ωB97X-D3(BJ) run on TiF4 + HCl → TiClF3 + HF (gas-phase protonolysis) finished: Ti-F distance (reacting bond in the first reactant) = 1.74 Å, Ti-F Mayer bond order (reacting bond in the first reactant) = 0.98, Hirshfeld charge on the Ti in the first reactant = 0.84 e, H-Cl distance (reacting bond in the second reactant) = 1.28 Å, H-Cl Mayer bond order (reacting bond in the second reactant) = 0.99
ωB97X-D3(BJ) run on the product complex of the gas-phase ligand exchange HfF4 + TiCl4 → HfClF3 + TiCl3F, singlet finished: Ti-F distance (bond that the reaction forms) = 1.90 Å, Ti-F Mayer bond order (bond that the reaction forms) = 0.55
ωB97X-D3(BJ) run on intermediate species in the vapor-phase ligand exchange of TaF5 with TiCl4 producing TaClF4 and TiCl3F, S = 0, new bonds formed and old bonds not yet broken finished: Ti-F distance (bond that the reaction forms) = 2.13 Å, Ti-F Mayer bond order (bond that the reaction forms) = 0.32
PBE0-D3(BJ) run on gaseous TiF3 finished: Ti-F distance (centre to ligand) = 1.770 Å, intrinsic atomic orbital charge on the central Ti = 1.55 e, Bader charge on the central Ti = 2.05 e
ωB97X-D3(BJ) run on gaseous TiF2(OH)⁻, singlet, anion of: difluoro(hydroxo)titanium finished: Ti-F distance (center to ligand) = 1.855 Å, Ti-O distance = 1.899 Å, F-Ti-F angle = 122 degrees, F-Ti-O angle = 119 degrees
ωB97X-D3(BJ) run on the transition state of the gas-phase ligand exchange TiF4 + SiCl4 → TiClF3 + SiCl3F, singlet path finished: Ti-F distance (breaking bond) = 2.05 Å, Ti-F Mayer bond order (breaking bond) = 0.33, Si-Cl distance (breaking bond) = 2.34 Å, Si-Cl Mayer bond order (breaking bond) = 0.63, Ti-Cl distance (forming bond) = 2.37 Å, Ti-Cl Mayer bond order (forming bond) = 0.68
ωB97X-D3(BJ) run on reactant complex (RC) of the protolysis TiF4(g) + HCOOH(g) → Ti(HCOO)F3(g) + HF(g), singlet state finished: Ti-F distance (bond that the reaction breaks) = 1.82 Å, Ti-F Mayer bond order (bond that the reaction breaks) = 0.75, H-O distance (bond that the reaction breaks) = 0.99 Å, H-O Mayer bond order (bond that the reaction breaks) = 0.91, Ti-O distance (bond that the reaction forms) = 2.24 Å, Ti-O Mayer bond order (bond that the reaction forms) = 0.29